Within optB88-vdW//rev-vdW-DF2, WCl5 adsorbed on the I-precovered (5.6 nm⁻²), Si-terminated (112) surface of tetragonal WSi2 (1.24 nm² surface supercell) (remark: the layer has a lower arrangement that the search missed; may include a further rebuilding of the surface; a rough estimate, and no saddle; the path's top lies elsewhere) is found to have a molecular penetration barrier of the covering layer, gas-phase reference of 0.57 eV.